perovskite NdO3Sc (gap: G0W0, wavelength: 193, period: 100, width: 30, height: 150) was studied in Meep, on r²SCAN with the gap of G0W0@r²SCAN, where its wire-grid extinction ratio at 193 nm equals 0.4 dB and its wire-grid transmittance at 193 nm equals 95 %. Within Meep, on r²SCAN+rVV10, BiTeZr3 [P4/nmm, #129] (gap: HSE06, wavelength: 193, period: 100, width: 30, height: 150) is found to have a wire-grid extinction ratio at 193 nm of 17.5 dB and a wire-grid transmittance at 193 nm of 30 %. Within Meep, on r²SCAN+U with the gap of HSE06, brannerite-type MgV2O6 [C2/m] is found to have a wire-grid extinction ratio at 193 nm of 27.2 dB and a wire-grid transmittance at 193 nm of 32 %. Within Meep, on r²SCAN with the gap of HSE06, CaLa4O13Si3 [P-3, #147] is found to have a wire-grid extinction ratio at 193 nm of 0.7 dB and a wire-grid transmittance at 193 nm of 93 %. Sr3Zr2O7 [Cmcm] was studied in Meep, on r²SCAN with the gap of HSE06, where its wire-grid extinction ratio at 193 nm equals 17.4 dB and its wire-grid transmittance at 193 nm equals 29 %. Within Meep, on r²SCAN+rVV10, Na3TiSe3 [C2/m] (gap: own, wavelength: 193, period: 100, width: 30, height: 150) is found to have a wire-grid extinction ratio at 193 nm of 26.9 dB and a wire-grid transmittance at 193 nm of 28 %. Within Meep, on r²SCAN, TbAl2 [Fd-3m] is found to have a wire-grid extinction ratio at 193 nm of 10.8 dB and a wire-grid transmittance at 193 nm of 30 %. AsCu3SSe3 [Cm, #8] (gap: HSE06, wavelength: 193, period: 100, width: 30, height: 150) was studied in an index that was given by hand (remark: with an index that was given by hand), where its wire-grid extinction ratio at 193 nm equals 23.4 dB, its wire-grid transmittance at 193 nm equals 31 %, its film's refractive index n at 193 nm equals 1.95 and its film's extinction coefficient k at 193 nm equals 2.30. Ba2HfTiO6 [P4mm] was studied in Meep, on r²SCAN with the gap of HSE06, where its wire-grid extinction ratio at 193 nm equals 19.0 dB and its wire-grid transmittance at 193 nm equals 39 %. Co [Fm-3m, #225] was studied in Meep, on r²SCAN, where its wire-grid extinction ratio at 193 nm equals 14.1 dB and its wire-grid transmittance at 193 nm equals 25 %. CoAl3O6 [R3] (gap: G0W0, wavelength: 193, period: 100, width: 30, height: 150) was studied in Meep, on r²SCAN with the gap of G0W0@r²SCAN, where its wire-grid extinction ratio at 193 nm equals 28.0 dB and its wire-grid transmittance at 193 nm equals 31 %. Within Meep, on r²SCAN+rVV10, In2GaAs3 [I-4m2] (gap: own, wavelength: 193, period: 100, width: 30, height: 150) is found to have a wire-grid extinction ratio at 193 nm of 16.7 dB and a wire-grid transmittance at 193 nm of 33 %. Gd2Ge2O7 [P1, #1] was studied in Meep, on r²SCAN with the gap of HSE06, where its wire-grid extinction ratio at 193 nm equals 7.1 dB and its wire-grid transmittance at 193 nm equals 63 %. B3Ru2Sc [Cmcm, #63] (gap: HSE06, wavelength: 193, period: 100, width: 30, height: 150) was studied in Meep, on r²SCAN, where its wire-grid extinction ratio at 193 nm equals 23.9 dB and its wire-grid transmittance at 193 nm equals 29 %. Within Meep, on r²SCAN, N4ScTi3 [Cmmm, #65] is found to have a wire-grid extinction ratio at 193 nm of 29.1 dB and a wire-grid transmittance at 193 nm of 27 %. Within Meep, on r²SCAN+U with the gap of HSE06, MgO3V [Cmcm, #63] is found to have a wire-grid extinction ratio at 193 nm of 4.8 dB and a wire-grid transmittance at 193 nm of 72 %. Within Meep, on r²SCAN, Ca2GaN [Cmcm, #63] is found to have a wire-grid extinction ratio at 193 nm of 8.1 dB and a wire-grid transmittance at 193 nm of 21 %. Ba8Bi4H2O [I4/mmm, #139] was studied in Meep, on r²SCAN with the gap of HSE06, where its wire-grid extinction ratio at 193 nm equals 12.1 dB and its wire-grid transmittance at 193 nm equals 24 %. Within Meep, on r²SCAN with the gap of HSE06, AlGaMgS4 [I-4, #82] (gap: HSE06, wavelength: 193, period: 100, width: 30, height: 200) is found to have a wire-grid extinction ratio at 193 nm of 45.5 dB and a wire-grid transmittance at 193 nm of 9 %. Within Meep, on r²SCAN, GdCdGa [P-62m] is found to have a wire-grid extinction ratio at 193 nm of 13.2 dB and a wire-grid transmittance at 193 nm of 28 %. rocksalt CoO [Fm-3m, #225] was studied in Meep, on r²SCAN with the gap of HSE06, where its wire-grid extinction ratio at 193 nm equals 18.4 dB and its wire-grid transmittance at 193 nm equals 4 %. Ca3Ga4Rh4 [I-43m, #217] (gap: HSE06, wavelength: 193, period: 100, width: 30, height: 150) was studied in Meep, on PBEsol, where its wire-grid extinction ratio at 193 nm equals 14.1 dB and its wire-grid transmittance at 193 nm equals 25 %. Cr2F5 [C2/c, #15] was studied in Meep, on r²SCAN+rVV10 with the gap of HSE06, where its wire-grid extinction ratio at 193 nm equals 1.0 dB and its wire-grid transmittance at 193 nm equals 89 %. Dy2GaSn [P21/m] was studied in Meep, on r²SCAN+rVV10, where its wire-grid extinction ratio at 193 nm equals 17.8 dB and its wire-grid transmittance at 193 nm equals 32 %. Within Meep, on r²SCAN+rVV10, BiCdSbSn [R3m, #160] is found to have a wire-grid extinction ratio at 193 nm of 8.6 dB and a wire-grid transmittance at 193 nm of 26 %. K2MnV2O7 [P-421m] was studied in Meep, on r²SCAN+U with the gap of HSE06, where its wire-grid extinction ratio at 193 nm equals 21.4 dB and its wire-grid transmittance at 193 nm equals 31 %. Within Meep, on r²SCAN with the gap of HSE06, Cu2CdO4 [I41/a] is found to have a wire-grid extinction ratio at 193 nm of 14.5 dB and a wire-grid transmittance at 193 nm of 30 %. Within Meep, on r²SCAN, Ba7In3O2 [Cmmm, #65] is found to have a wire-grid extinction ratio at 193 nm of 2.7 dB and a wire-grid transmittance at 193 nm of 16 %. Ga3Mn2 [P4/m, #83] was studied in Meep, on r²SCAN, where its wire-grid extinction ratio at 193 nm equals 16.9 dB and its wire-grid transmittance at 193 nm equals 35 %. HfZr2Sb4 [I-42d] was studied in Meep, on r²SCAN+rVV10, where its wire-grid extinction ratio at 193 nm equals 18.6 dB and its wire-grid transmittance at 193 nm equals 31 %. C5CoMg4Ni2 [P-1, #2] (gap: own, wavelength: 193, period: 100, width: 30, height: 150) was studied in Meep, on r²SCAN+rVV10, where its wire-grid extinction ratio at 193 nm equals 23.5 dB and its wire-grid transmittance at 193 nm equals 28 %. Ga2O4V [Imma, #74] was studied in Meep, on r²SCAN+U, where its wire-grid extinction ratio at 193 nm equals 11.6 dB and its wire-grid transmittance at 193 nm equals 51 %.